Computed values

Task: estimate the r2SCAN meta-GGA result for Sr6AmO8 [Fm-3m, No. 225].
Answer: electron effective mass m* 5.00 m0

Task: estimate the r2SCAN meta-GGA result for 39H-SiC [P3m1].
Answer: electron effective mass m* 0.52 m0
When SiC (6H, P63mc) is measured, the electron mass is 0.61 m_e.

Q: What does r2SCAN+U give for Li2FeWO6 [P1, No. 1]?
A: The electron effective mass m* is 1.70 m0.

Q: What does r2SCAN+rVV10 give for TlPbBr2Cl [Cmcm, No. 63]?
A: The electron effective mass m* is 0.46 m0.

Q: What does r2SCAN+U give for iron(II) tungstate (FeWO4) [Pbcn, No. 60]?
A: The electron effective mass m* is 4.50 m0.

Q: What does r2SCAN meta-GGA give for K2BiUO6 [P4/m, No. 83]?
A: The electron effective mass m* is 3.00 m0.

Task: estimate the r2SCAN meta-GGA result for AgTiO(AsO4) [C2/c, No. 15].
Answer: electron effective mass m* 1.50 m0

Q: What does r2SCAN+rVV10 give for Rb2PtTe2 [Immm, No. 71]?
A: The electron effective mass m* is 0.49 m0.

Task: estimate the r2SCAN+rVV10 result for NH4AlBr4 [I41/a, No. 88].
Answer: electron effective mass m* 0.38 m0

Task: estimate the r2SCAN meta-GGA result for RbInSiO4 [P31c, No. 159].
Answer: electron effective mass m* 0.49 m0

Q: What does r2SCAN meta-GGA give for Zn3Mo2O9 [P21/m]?
A: The electron effective mass m* is 6.30 m0.

Q: What does r2SCAN+rVV10 give for C10H8N2O2 [Pc]?
A: The electron effective mass m* is 7.20 m0.

Task: estimate the r2SCAN meta-GGA result for Ruddlesden–Popper Li2CaTa2O7 [Pnma, No. 62].
Answer: electron effective mass m* 0.70 m0

Q: What does r2SCAN meta-GGA give for RbSc(AsO4)F [Pna21]?
A: The electron effective mass m* is 0.69 m0.

Q: What does r2SCAN+rVV10 give for C6H14Cl3N2NaO8 [P-1, No. 2]?
A: The electron effective mass m* is 6.60 m0.

Task: estimate the r2SCAN+U result for CuMn2Fe3(PO4)6 [P1].
Answer: electron effective mass m* 3.40 m0

Task: estimate the r2SCAN meta-GGA result for Ba3CaRu2O9 [P63/mmc, No. 194].
Answer: electron effective mass m* 3.60 m0

Q: What does r2SCAN+rVV10 give for K2Ce2S5 [Cmce]?
A: The electron effective mass m* is 19.00 m0.

Task: estimate the r2SCAN+rVV10 result for C20H30N2O6P2 [P-1, No. 2].
Answer: electron effective mass m* 46.00 m0

Task: estimate the r2SCAN+rVV10 result for Ag2SnTe2 [C2/c, No. 15].
Answer: electron effective mass m* 0.22 m0

Q: What does r2SCAN meta-GGA give for Li2YScPd2Sn2 [P-4m2, No. 115]?
A: The electron effective mass m* is 0.53 m0.

Q: What does r2SCAN+U give for Zn3MnO4 [I-42m, No. 121]?
A: The electron effective mass m* is 0.22 m0.

Task: estimate the r2SCAN+U result for LiV(HPO4)(PO4) [P21, No. 4].
Answer: electron effective mass m* 4.10 m0

Task: estimate the r2SCAN+rVV10 result for C14H26N4O10 [P-1].
Answer: electron effective mass m* 43.00 m0

Q: What does r2SCAN meta-GGA give for cubic barium fluoride [Fm-3m, No. 225]?
A: The electron effective mass m* is 0.51 m0.

Q: What does r2SCAN+rVV10 give for C15H14N2OSe [P-1, No. 2]?
A: The electron effective mass m* is 5.50 m0.

Q: What does r2SCAN+rVV10 give for Cs2RbTl3Cl6 [C2/m, No. 12]?
A: The electron effective mass m* is 0.53 m0.

Task: estimate the r2SCAN+rVV10 result for Rb2ScPuS4 [P2/m, No. 10].
Answer: electron effective mass m* 10.00 m0

Q: What does r2SCAN meta-GGA give for CaReO3 [Imm2, No. 44]?
A: The electron effective mass m* is 0.95 m0.

Q: What does r2SCAN meta-GGA give for TaNiGa [F-43m, No. 216]?
A: The electron effective mass m* is 0.47 m0.

Task: estimate the r2SCAN+rVV10 result for CsRbAgCl3 [P21/m, No. 11].
Answer: electron effective mass m* 0.75 m0

Q: What does r2SCAN+U give for RbMnPaO5 [Cc, No. 9]?
A: The electron effective mass m* is 4.80 m0.